Simulation summary

a-InZnO (In:Zn = 5:1), O atom (neighbours Zn at 1.90 Å (which has 4 O), In at 2.05 Å (5 O), In at 2.21 Å (4 O), In at 2.38 Å (6 O); 2.36 Å from the defect) at an O vacancy (charge 0; the missing O was bonded to 3 In; nearest metals In at 1.8 Å, In at 1.9 Å, In at 2.4 Å, Zn at 3.0 Å and In at 3.8 Å), broadened by 1 eV, energy scale aligned to the experimental peak of ZnO | r2SCAN with half a core hole (remark: not checked against measurements; a learned potential made the glass) | O K-edge σ_abs at peak 1 of 4 0.73 Mb | σ_peak (O K-edge, 2nd of 4 peaks) 1.07 Mb | photoabsorption cross-section σ at the 3rd of 4 O K-edge peaks 0.90 Mb | photoabsorption cross-section σ at O K-edge peak 4 of 4 0.38 Mb
bilayer of MoSiGeN4 (N-Si-N-Mo-N-Ge-N from the bottom) on WSi2N4 in AbBcBbA BaAcAaB stacking, stacking order: bottom → top, anions: uppercase, in-plane lattices: strained to match | optB86b-vdW (remark: not checked against measurements) | spacing of the atomic planes bounding the van der Waals gap 2.869 Å | change in electrostatic potential from the bottom vacuum to the top vacuum -566.4 mV | ω_shear (rigid layers) 22.4 cm^-1 | rigid-layer compressional mode frequency 30.5 cm^-1
SiGe (F-43m) with Pb on 1.56% of the Si sites (3.7×10²⁰ cm⁻³), ordered alloy, periodic array of neutral dopants, at the undoped r2SCAN lattice, no spin-orbit coupling | HSE06 on r2SCAN geometries (remark: not checked against measurements) | number of delocalized host-band carriers per dopant atom 0.00 | computed energy gap of the pure host crystal 1.092 eV | computed eigenvalue gap between occupied and empty bands of the doped system on the k-mesh used 1.054 eV
α-quartz SiO2 (P3_221), (Mg_Si + Mg_Si) complex, charge -1, spin 1/2, about C1 symmetry, nucleus: O with 1 Si at 1.56 Å and 1 Mg at 1.88 Å, 2.49 Å from the atom with the most spin | DFT-HSE06 | ¹⁷O HFC principal value A_ii (lowest in magnitude) -7.87 MHz | ¹⁷O HFC principal value A_ii (second largest in magnitude) -8.36 MHz | ¹⁷O A-tensor eigenvalue of largest magnitude -26.2 MHz | core-polarization contribution to the ¹⁷O isotropic hyperfine coupling constant 4.61 MHz
wurtzite GaN in which Mg replaces 18.8% of the cations and 6.25% of the N sites are left vacant for charge compensation, stress-free, single Ga39Mg9N45 special quasirandom structure, lowest-barrier path found without constraints for polarization reversal in 48 formula units | HSE06 on r2SCAN+rVV10 geometries | computed E_gap (at the transition state) 1.51 eV
P21/c monoclinic phase of ZrO2 with Al dopants on 6.25% of cation sites and Ta co-dopants on 6.25%, in-plane lattice fixed to the polar phase's (001) plane at -2% biaxial strain, most stable orientation of this phase, one Zr28Al2Ta2O64 special quasirandom structure | HSE06 on r2SCAN+rVV10 geometries (remark: not checked against measurements) | energy referenced to the polar Pca21 film -51.7 meV per formula unit
β-Si3N4 (P6_3/m), point defect Ag_Si, charge +1, spin 2, about Cs symmetry, nucleus: Si with 4 N at 1.71 to 1.76 Å, 1.76 Å from the atom with the most spin, the lower in axial coupling's size of 2 such | DFT-HSE06 (remark: the ground state is unsure) | net spin within the atom's Voronoi cell 0.004 electrons | s-orbital spin population in the atom's PAW sphere -0.003 electrons | PAW-sphere p spin population of the atom -0.007 electrons | d-orbital spin population in the atom's PAW sphere 0.007 electrons
slab of Si0.5Ge0.5(100) with OH and H bonded to the Si and Ge atoms of each dimer, respectively, on alternating sides of the row, etch step (*Ge)2(*GeH)Si(OH) + HF(g) → (*Ge)(*GeH)SiF(OH) + *GeH (HF breaking the Si-Ge back bond), at the silicon atom that originally has one 1.66 Å Si-O bond and 2.38, 2.39 and 2.46 Å Si-Ge bonds, losing the 2.38 Å bond, 1.22 nm² per cell | transition-state theory on RPBE//r2SCAN+rVV10 (remark: r2SCAN+rVV10 missed its lab check on barriers; one random arrangement of the alloy) | log10 of the reaction rate per free site in s⁻¹ from the gas phase at 1 Torr and 25 °C -19.6 | log10 of the reaction rate per free site in s⁻¹ from the gas phase at 1 Torr and 250 °C -10.1 | log10 of the reaction rate per free site in s⁻¹ from the gas phase at 1 Torr and 600 °C -4.9 | log10 of the rate constant in s⁻¹ for reaction from the adsorbed state at 25 °C -14.3 | log10 of the rate constant in s⁻¹ for reaction from the adsorbed state at 250 °C -2.6 | log10 of the rate constant in s⁻¹ for reaction from the adsorbed state at 600 °C 3.6
reactant complex of the gas-phase protolysis Cu(dmap)2 + N2H4 → Cu(NH2NH)(dmap) + Hdmap, doublet; Hdmap: 1-dimethylamino-2-propanol, dmap: 1-dimethylamino-2-propoxide | ωB97X-D3(BJ) | d(H–O) for the bond formed by the reaction 2.02 Å | Mayer bond order for the hydrogen–oxygen bond established in the course of the reaction 0.08
hafnium zirconium oxide (HfZrO4) (Pc), (C_O + Mg_Hf) complex, polar orthorhombic phase, Hf and Zr in alternate (001) planes, charge -1, spin 1/2, on the O site with 2 Hf and 1 Zr at a mean 2.11 Å, about C1 symmetry, nucleus: Zr with 6 O at 2.06 to 2.44 Å and 1 C at 2.31 Å, 2.31 Å from the atom with the most spin | PBEsol on HSE06 geometries (remark: the isotropic part lacks core polarization) | ⁹¹Zr anisotropic hyperfine coupling constant b (A∥ = a + 2b) -5.42 MHz
the reaction Ni(iPr-amd)2* + H* → Ni(iPr-amd)* + HiPr-amd* on Ni/Si-terminated NiSi(111) precovered with 2.6 H per nm², 1.54 nm² cell, HiPr-amd: N,N'-diisopropylacetamidine, iPr-amd: N,N'-diisopropylacetamidinate | r2SCAN+rVV10//rev-vdW-DF2 (remark: the same calculation in rev-vdW-DF2 missed its lab check on clean surfaces' barriers; the layer rearranges into a higher form than its reference, and a lower one may exist; a lower path may have been missed) | activation barrier with respect to the separately adsorbed reactants 0.74 eV
bare Ru(0001) slab, C atom (bonded to O and 3 C) of intact adsorbed tBuOH, areal coverage of 0.99 per square nanometer | r2SCAN ΔSCF on r2SCAN+rVV10 geometries (remark: its lab check passed, but had no case like this) | binding energy of the C 1s photoemission line (zero at the Fermi level, calibrated using one measured line) 286.86 eV
Gd-doped polar orthorhombic HfO2 (Pca2₁) with Gd on 6.25% of cation sites and charge-compensating vacancies on 1.56% of O sites, in-plane lattice fixed to the polar phase's (001) plane at 0% biaxial strain, most stable orientation of this phase, one Hf30Gd2O63 special quasirandom structure | r2SCAN+rVV10 | mean q_B(Gd) 2.20 e | mean q_B(Hf) 2.73 e | mean q_B(O) -1.37 e
wurtzite ZnO, (Al_Zn + Mg_Zn) complex, charge +1, Cs symmetry, local vibrational mode: the 4th highest of 9, mostly of atoms other than the defect's Al and Mg | DFT-r2SCAN (remark: its lab check passed, but had no case like this) | harmonic wavenumber 660 cm^-1
Na solute at the Σ5(310)[001] STGB in fcc Cu, replacing Cu at the most compressed boundary site, coverage of one solute atom per 0.81 nm² | DFT-r2SCAN (remark: this method missed its lab check) | solute binding energy relative to a substitutional site in bulk Cu, negative if bound -0.18 eV
missing O atom with N added, near the boundary of amorphous HfO2 on amorphous SiO2, at a depth of 1.5 Å in amorphous SiO2 from interface 1 | DFT-HSE06 (remark: one site in one model; not checked against measurements) | ΔE_pass relative to N2 molecules, E_F at mid-gap of a-HfO2 (negative = exothermic) -0.39 eV | reaction energy for passivating the defect with NH3 and liberating 3/2 H2, Fermi level at the middle of the amorphous HfO2 band gap (exothermic negative) 0.72 eV